Calculated properties

rev-vdW-DF2 run on α-cristobalite SiO2(101) with 4.9 single silanols per nm², band of the antisymmetric Si-O stretch of O bonded to two Si (one mode per cell) at the reacting site before the step O-SiMe3* + AlCl3 → O-AlCl2* + SiMe3Cl (earlier: SiMe3(NMe2) binds at O-H and loses NMe2 as HNMe2), 1.6 nm² cell finished: mean length of the bonds involved in the stretch = 1.640 Å